GGA-PBEsol run on RhBa₄P (space group C2/m), (001) plane strained biaxially by +0.8% finished: mean density of states in a window of roughly ±0.2 eV centred on E_F = 0.748 states/eV per atom, strain energy = 0.254 meV/atom, mean in-plane normal stress in the tension-positive convention = 0.168 GPa
HSE run on Pd2AuAgSn4 (space group P-3m1) finished: mean density of states in a window of roughly ±0.2 eV centred on E_F = 0.294 states/eV per atom